Simulation summary

monoclinic V4SnO12 (P2/c); DFT-HSE06; magnetic moment: 0.00 μB/atom